DFT results

Pd2Co2Ti3As4 (Pm, monoclinic), neutral palladium-site vacancy (10-fold site), 33-atom supercell, elemental reference states
functional: BEEF-vdW
remark: doubtful: it includes the strain energy of another functional's geometry
E_form: 0.65 eV

Sc2PAsO8 (Cmmm, orthorhombic)
functional: PBE0
computed Eg: 3.45 eV

AlGa6As7 (R3, rhombohedral), neutral arsenic-site vacancy (site 3 of 3), 42-site supercell
functional: GAM
remark: doubtful
cell spin magnetic moment: 0.457 μB
largest single-site spin moment (m_max): 0.056 μB

Pt3Si (Pnma), Au substituting for Pt (10-fold site), 8.33% Au
functional: MS0
density of states N(E) averaged over approximately EF ± 0.4 eV: 0.343 states/eV per atom

Ca2RaSb2 (P-3m1, trigonal), (11-20) slab, 10.3 Å thin film
functional: GGA-PBEsol
γ_surf: 0.60 J/m2

MoCo3 (Pmmn), (100) surface, 4.0 Å film
functional: r²SCAN
remark: doubtful
density of states N(E) averaged over approximately EF ± 0.2 eV: 0.922 states/eV per atom
spin polarisation of the electronic states near the Fermi level: -10.09 %
largest single-site spin moment (m_max): 1.432 μB

AlPdTi (P6_3/mmc, hexagonal), (10-10) slab, 7.7 Å thin film
functional: HSE
density of states N(E) averaged over approximately EF ± 0.2 eV: 0.648 states/eV per atom

Al2Fe3Si3 (P-1, triclinic), zirconium atom occupying an aluminum lattice site (13-fold site), on 1 of 8 sublattice sites
functional: DD-PBE0
computed HOMO-LUMO energy gap ΔEHL: 0.191 eV
cell spin magnetic moment: 1 μB
largest single-site spin moment (m_max): 0.558 μB

PdAgPt4Ge2 (Cm, monoclinic)
functional: PET-OMAD-S (machine-learned potential)
mixing enthalpy with respect to C2/m Pt2PdGe and C2/m Pt2AgGe: 3.057 meV per atom

ordered ScP0.5As0.5 (R-3m, rhombohedral), neutral phosphorus-site vacancy, 28-site supercell
functional: r²SCAN
density of states N(E) averaged over approximately EF ± 0.4 eV: 0.221 states/eV per atom

Al5CoY (P4/mmm, tetragonal), neutral aluminum antisite on the cobalt site, 28-atom supercell, elemental reference states
functional: OFR2
remark: doubtful: it includes the strain energy of another functional's geometry
E_form: 2.47 eV

Cs2GeAs2 (Ibam), S substituting for As, 1 in 12
functional: LDA
remark: doubtful: it includes the strain energy of another functional's geometry
substitution energy: -0.66 eV